Computed values

At the ωB97M-V/C-PCM//B3LYP-D4 level, the aqueous cleavage of the Si-O bond of Si(OH)2F-OSi(OH)3 (a cluster model of SiO2) by water (helped by acetic acid) (3 further explicit waters, etchant at 1 mol/L, an alternative to the lowest path found, associative path) (remark: this method missed its lab check) shows a ΔG‡ at 25 °C (maximum rise in G from the reactants or any prior minimum) of 71.9 kJ/mol.
According to DFT-PBEsol, rock-salt tantalum carbide in Fm-3m, no. 225 (geometry optimized at the r²SCAN level) has a product of bulk resistivity and electron mean free path, ρ₀λ, for constant mean free path of 7.01 ×10⁻¹⁶ Ω m².